DFT results

Q: What does MEAM (force field) give for a (100)-oriented surface of Co2Cu5 in Immm, orthorhombic (4.9 Å slab)?
A: The specific surface energy is 1.50 J m⁻².

Task: estimate the DFT (PBEsol) result for a (001)-oriented surface of Hf2Ir in I4/mmm, tetragonal (10.4 Å slab).
Answer: work function Φ 4.27 eV

Task: estimate the PET-MAD-S 1.6 (machine-learned potential) result for a substitutional antimony impurity at the silicon site (Sb_Si) in Sc2AlSi2 in C2/m, monoclinic (1 out of 12).
Answer: energy of substitution 0.81 eV

Task: estimate the PET-MAD-S 1.6 (machine-learned potential) result for PbGeSi3 in Imm2.
Answer: volume per atom 24.4 A^3/atom